Computed values

Compound & System & Method & Result \\
\hline
transition state for hydrolysis of the Ga-N bond of the GaF$_{2}$(H$_{2}$O)-NHGa(OH)$_{2}$(H$_{2}$O) cluster model of GaN in water & 3 further explicit waters, in pure water, hydrolysis; at this point: Ga-N breaks & B3LYP-D4/C-PCM & internuclear distance of the scissile Ga–N bond to the leaving group 3.156 Å; magnitude of the imaginary wavenumber 66 cm-1 \\
intermediate formed during F⁻-induced Ga–N scission of the GaN model cluster GaF$_{2}$(H$_{2}$O)-NHGa(OH)$_{2}$(H$_{2}$O) in water & 3 further explicit waters, etchant at 1 mol/L, a path on which the metal first binds the new group; at this point: with the bond whole and a new group other than water on the metal & B3LYP-D4/C-PCM & internuclear distance of the scissile Ga–N bond to the leaving group 2.046 Å \\
intermediate formed during F⁻-induced Ga–N scission of the GaN model cluster Ga(OH)F(H$_{2}$O)-NHGa(OH)$_{2}$(H$_{2}$O) in water & 3 further explicit waters, etchant at 1 mol/L, a path on which the metal first binds the new group; at this point: with the bond whole and a new group other than water on the metal & B3LYP-D4/C-PCM & internuclear distance of the scissile Ga–N bond to the leaving group 1.944 Å \\
vapor-phase conversion of GaF3 to Ga(CH3N(CH3)NH)F2 by protonolysis with (CH3)2NNH2 (byproduct HF) & - & ωB97X-D3(BJ) & interatomic distance R(Ga-N) of the newly created bond in the first product 1.79 Å; Mayer bond order of the first product's new gallium–nitrogen bond 1.23; Ga Hirshfeld charge (first product) 0.71 e; H-F distance (new bond, second product) 0.93 Å; H–F Mayer bond order in the second product (new bond) 0.97 \\